First-principles data

GeO8P2Pb (C2/c) by r2SCAN => a-axis length 16.52 Å, cell length b 5.066 Å, c-axis lattice parameter 7.979 Å
RhNiGe (F-43m) by r2SCAN => a-axis length 5.560 Å, mass per unit volume 9.052 g cm⁻³, average nearest-neighbor distance ⟨d_NN⟩ 2.408 Å, mean bond length at the Ni site for 4-fold coordination 2.408 Å
MnPtNi4 (P2/m) by r2SCAN => a-axis length 3.643 Å, cell length b 3.661 Å, c-axis lattice parameter 5.660 Å, mass per unit volume 11.26 g cm⁻³, average nearest-neighbor distance ⟨d_NN⟩ 2.492 Å, mean bond length at the Mn site for 12-fold coordination 2.599 Å
N5Nb3Ti2 (C2/m) by r2SCAN => a-axis length 9.657 Å, cell length b 4.327 Å, c-axis lattice parameter 6.881 Å, mass per unit volume 7.204 g cm⁻³, average nearest-neighbor distance ⟨d_NN⟩ 2.133 Å, ∠(a, c) of the conventional cell 134.6 deg
ordered InAs0.8Sb0.2 (Cm) by r2SCAN => a-axis length 7.586 Å, cell length b 21.93 Å, c-axis lattice parameter 4.386 Å
HfMg2N4Zr (P2/m), Bi on the Zr site, 1-in-4 replacement by r2SCAN => a-axis length 5.480 Å, cell length b 3.215 Å, c-axis lattice parameter 5.575 Å, mean distance between the dopant and its 6 nearest neighbours 2.324 Å, ΔV/V (per-atom volumes) 1.799 %
CaHf3Pd12 (P4/mmm), Y on the Hf site (site 1 of 2), 1-in-6 replacement by r2SCAN => a-axis length 4.018 Å, c-axis lattice parameter 16.12 Å, mean distance between the dopant and its 12 nearest neighbours 2.866 Å, ΔV/V (per-atom volumes) 1.082 %
GeIn3Sr2Zn4 (C222), Au on the Zn site (site 2 of 3), 1-in-12 replacement by r2SCAN => a-axis length 6.346 Å, cell length b 6.460 Å, c-axis lattice parameter 11.33 Å, mean distance between the dopant and its 4 nearest neighbours 2.747 Å, ΔV/V (per-atom volumes) 0.453 %